## Li2UTe3 (C2/m)
r2SCAN+rVV10 results
Li–Te nearest-neighbor distance: 2.98 Å
U–Te nearest-neighbor distance: 3.04 Å

## copper sulfate (CuSO4) (P-42c)
r2SCAN+U results
S–O nearest-neighbor distance: 1.49 Å
Cu–O nearest-neighbor distance: 1.96 Å

## C9H13NO3 (P-1)
r2SCAN+rVV10 results
H–O nearest-neighbor distance: 1.01 Å
C–H nearest-neighbor distance: 1.09 Å
C–O nearest-neighbor distance: 1.22 Å
C–N nearest-neighbor distance: 1.33 Å

## Fr3TlCl4 (P2/c)
r2SCAN+rVV10 results
Tl–Cl nearest-neighbor distance: 3.23 Å
Fr–Cl nearest-neighbor distance: 3.42 Å